When CuAu(101)/scheelite-type HfGeO4(112) is calculated with r²SCAN+rVV10 with HSE06 band edges, the n-type barrier height is 3.08 eV.
We ran r²SCAN with HSE06 band edges on Sc5Si3/Si(100), with Te segregated at the interface (remark: this method failed its lab check) and found that its n-type barrier height is 0.20 eV and its p-type barrier height is 0.91 eV.